Computed values

Within r2SCAN+U, KMgMoF6 [Imma, No. 74] is found to have a hole mass (along b) of 1.4 m_e and a hole mass (along a) of 49 m_e.
Within HSE06, Na8Sb2Po [Immm, No. 71] is found to have a theoretical least direct gap of 0.83 eV, a theoretical band gap with spin-orbit coupling of 0.66 eV and a theoretical least direct gap with spin-orbit coupling of 0.66 eV.
Within r2SCAN+rVV10, Mg2PoSe [I-42d, No. 122] is found to have a hole mass (in the ab plane) of 2.8 m_e and a hole mass (along c) of 1.1 m_e.
Within r2SCAN+rVV10, C9H3Cl3N4O5 [P21] is found to have a formation energy of -0.08 eV/atom.
Within r2SCAN+rVV10 shifted to the HSE06 gap, RbBaAsSe4 [P2_1/m, No. 11] is found to have a refractive index at long wavelengths of 2.29, an electronic permittivity of 5.25, a refractive index at 589 nm of 2.50, a birefringence at long wavelengths of 0.134, a birefringence at 589 nm of 0.198 and an onset of direct absorption at 1 per μm of 1.90 eV.
LaSc2Zn9 [R-3m] was studied in r2SCAN, where its absorption of a small sphere in water (400 to 700 nm) equals 17 μm²/μm³ and its absorption of a small sphere in water (700 to 1350 nm) equals 5.7 μm²/μm³.
Within r2SCAN+rVV10 shifted to the HSE06 gap, PtS2 [P63mc] is found to have a theoretical onset above band gap of 0.35 eV, an onset of direct absorption at 10 per μm of 2.29 eV, a direct absorption at 589 nm of 5.5 per μm and an efficiency of an ideal solar cell 0.5 μm thick by direct absorption of 19.0 %.
Within r2SCAN, La3Ag2Al [P4/mmm, No. 123] is found to have a mean Bader basin volume (La) of 25.2 Å³, a mean Bader basin volume (Ag) of 30.2 Å³ and a mean Bader basin volume (Al) of 30.3 Å³.